Calculated properties

* bare TiN(100) surface, reaction [CH3O3S]* + Ru(EtCp)2 → EtCp* + [CH3O3S]Ru(EtCp)* (Ru(EtCp)2 = bis(ethylcyclopentadienyl)ruthenium) at a full inhibitor layer of methanesulfonic acid (bound by MeSO3H → CH3SO3* + ½ H2; 5.6 per nm²), less one molecule per cell,, 1.78 nm² of surface per supercell: r²SCAN+rVV10 (remark: not checked against measurements; a lower path may exist; from a constrained structure, not a true saddle) ΔE‡ relative to the separated reactants 6.41 eV, E_a from the adsorbed state 7.29 eV
* amorphous HfO2 with 6.7 F per nm², reaction MoCl5 → MoCl4* + Cl* at a full inhibitor layer of butanethiol (bound by BuSH + F* → C4H9S* + HF; 4.2 per nm²), less one molecule per cell,, 1.19 nm² cell: rev-vdW-DF2//r²SCAN+rVV10 (remark: not checked against measurements; one patch of a glass that a learned potential made; the slab has a lower form) ΔE‡ relative to the separated reactants 0.31 eV, E_a from the adsorbed state 1.21 eV, shift of the transition-state energy by the inhibitor, inhibited less uninhibited surface, each at its best site 1.53 eV
* W(110), with half a layer of O in threefold hollows (2×1), reaction MoO2Cl2 → MoO2Cl* + Cl* at a full inhibitor layer of aniline (bound by aniline → C6H6N* + ½ H2; 3.5 per nm²), less one molecule per cell,, 1.70 nm² cell: optB88-vdW//r²SCAN+rVV10 (remark: not checked against measurements; an unconfirmed saddle) ΔE‡ relative to the separated reactants -1.78 eV, E_a from the adsorbed state 0.54 eV, shift of the transition-state energy by the inhibitor, inhibited less uninhibited surface, each at its best site 0.02 eV
* SiOCH model surface of methylated a-SiO2 (2.8 Si-CH3/nm², 1.4 OH/nm²), reaction [C7H18NO2Si]* + Ru(tmm)(CO)3 → [C7H18NO2Si]Ru(tmm)(CO)2* + CO (Ru(tmm)(CO)3 = tricarbonyl(trimethylenemethane)ruthenium) at a full inhibitor layer of (3-aminopropyl)triethoxysilane (bound by APTES + H* → SiC7H18NO2* + C2H6O; 0.7 per nm²), 1.45 nm² of surface per supercell: r²SCAN+rVV10 (remark: an unconfirmed saddle; one patch of a glass that a learned potential made; the slab may have a lower form) length of the reacting Ru–N bond in the transition-state structure 2.80 Å, length of the reacting Ru–C bond in the transition-state structure 2.49 Å